Calculated properties

We ran HISS on the N_{O} defect in wurtzite zinc(II) oxide (net spin moment: 1 μB for charge 0, 0 μB for charge -1) (remark: this level is far from its measurements) and found that its ΔQ (0/-1) is 2.29 amu^½ Å and its maximum atomic displacement between charge states 0 and -1 is 0.18 Å. We ran DD-r2SCAN on B_{Si}-V_{Si} in 4H-silicon carbide (Si(h)–Si(h) pair, M = 3 μB (q = -2), M = 2 μB (q = -3), metastable at q = -3) (remark: the spin is unsure; the pair isn't bound at some charges) and found that its ΔQ (-2/-3) is 0.77 amu^½ Å and its maximum atomic displacement between charge states -2 and -3 is 0.06 Å. When the Ru_{Al} defect in alpha-aluminum oxide (R-3c, #167) (net spin moment: 1 μB for charge 0, 0 μB for charge -1) is calculated with HSE06 hybrid DFT, the ΔQ (0/-1) is 1.02 amu^½ Å and the maximum atomic displacement between charge states 0 and -1 is 0.07 Å. We ran DD-r2SCAN on the Pt_{i} defect in alpha-quartz silicon dioxide (P3221, #154) (net spin moment: 0 μB for charge 0, 1 μB for charge -1) (remark: one charge is never the lowest (negative U)) and found that its ΔQ (0/-1) is 10.80 amu^½ Å and its maximum atomic displacement between charge states 0 and -1 is 0.62 Å. When V_{Ga}-V_{N} in wurtzite gallium(III) nitride (net spin moment: 1 μB for charge +3, 2 μB for charge +2) is calculated with DD-r2SCAN (remark: the spin is unsure; may be a broken-symmetry spin state), the ΔQ (+3/+2) is 1.98 amu^½ Å and the maximum atomic displacement between charge states +3 and +2 is 0.21 Å. We ran HSE06 hybrid DFT on the O_{i} defect in bixbyite indium(III) oxide (spin state with total moment 0 μB for defect charge +2 and 1 μB for defect charge +1, metastable form of the defect at charge +2) and found that its ΔQ (+2/+1) is 6.46 amu^½ Å and its maximum atomic displacement between charge states +2 and +1 is 0.97 Å. We ran DD-r2SCAN on the Fe_{Si} defect in β-silicon nitride (P63/m, #176) (net spin moment: 5 μB for charge -1, 4 μB for charge -2) and found that its ΔQ (-1/-2) is 0.74 amu^½ Å and its maximum atomic displacement between charge states -1 and -2 is 0.07 Å. When the Ir_{Hf} defect in baddeleyite-type hafnia (spin state with total moment 1 μB for defect charge -4 and 0 μB for defect charge -5, metastable form of the defect at charge -4) is calculated with r2SCAN meta-GGA (remark: it has rearranged away from the named sites; one charge is never the lowest (negative U)), the ΔQ (-4/-5) is 5.99 amu^½ Å and the maximum atomic displacement between charge states -4 and -5 is 0.53 Å. When the Pt_{Si} defect in diamond cubic silicon (net spin moment: 1 μB for charge +1, 0 μB for charge 0) is calculated with r2SCAN meta-GGA (remark: the spin is unsure), the ΔQ (+1/0) is 2.95 amu^½ Å and the maximum atomic displacement between charge states +1 and 0 is 0.17 Å. We ran DD-r2SCAN on the S_{Ge} defect in diamond-cubic germanium (net spin moment: 1 μB for charge +1, 0 μB for charge 0) (remark: it has rearranged away from the named sites) and found that its ΔQ (+1/0) is 7.79 amu^½ Å and its maximum atomic displacement between charge states +1 and 0 is 1.04 Å. We ran HSE06 hybrid DFT on an O vacancy near the interface of amorphous HfO2 on amorphous InGaZn4O7 (5.4 Å into the amorphous HfO2 from interface 1, at a site bonded to 3 Hf) (remark: one site in one model; one charge is only metastable; the defect moves or rebonds away from this site; not converged with the cell's size; a lower structure may be missing; this method missed its lab check; includes rebonding) and found that its ΔQ (+2/0) is 19.9 amu^½ Å. When the N_{i} defect in monoclinic gallium(III) oxide (spin state with total moment 1 μB for defect charge 0 and 0 μB for defect charge -1, metastable form of the defect at charge 0) is calculated with HSE06 hybrid DFT, the ΔQ (0/-1) is 2.70 amu^½ Å and the maximum atomic displacement between charge states 0 and -1 is 0.21 Å. We ran r2SCAN meta-GGA on the Ni_{Al} defect in wurtzite aluminum nitride (P63mc, #186) (net spin moment: 3 μB for charge 0, 2 μB for charge -1) and found that its ΔQ (0/-1) is 0.84 amu^½ Å and its maximum atomic displacement between charge states 0 and -1 is 0.11 Å. We ran HSE06 hybrid DFT on an O vacancy near the interface of nitrided SiO2 on the polar faces of 4H-SiC (0.9 Å into the amorphous SiO2 from interface 1, the Si face, (0001), of 4H-SiC against nitrided SiO2, at a site bonded to 2 Si) (remark: one site in one model; this method missed its lab check; includes rebonding) and found that its ΔQ (+2/0) is 7.3 amu^½ Å. We ran HSE06 hybrid DFT on O_i near the a-HfO2/a-SiO2 interface (2.2 Å into the amorphous SiO2 from interface 2, bonded to 1 O + 1 Si at charge 0, bonded to 1 Hf + 1 Si at charge -2) (remark: one site in one model; includes a wider rearrangement of the stack; not converged with the cell's size; this method missed its lab check; includes rebonding) and found that its ΔQ (0/-2) is 28.4 amu^½ Å. When the Fe_{Ga} defect in monoclinic IGZO (P2/m, #10) (cation-ordered structure, total magnetic moment 4 μB for q = +1 and 5 μB for q = 0) is calculated with HISS, the ΔQ (+1/0) is 2.00 amu^½ Å and the maximum atomic displacement between charge states +1 and 0 is 0.20 Å.